When gaseous Ge(OEt)3 (name: triethoxogermanium) is calculated with ωB97X-D3(BJ), the zero point energy (ZPE) is 5.783 eV. We ran ωB97X-D3(BJ) on gaseous RhI (name: rhodium monoiodide) and found that its zero point energy (ZPE) is 0.014 eV and its ω$_{harm}$ is 226 cm-1.